Calculated properties

Task: estimate the DD-r²SCANH result for O2 Ti1 (space group P3_121).
Answer: smallest vertical gap relative to the band gap Eg, both from DD-r2SCANH 0.00 eV